DFT results

compound, space group, theory, remark, hole mass (harmonic mean over directions) [m_e]
Li₂AlRhO₄, P2/m, PBEsol, doubtful, 2.139
RbZnI3, Cmc21, mTASK, doubtful, 1.031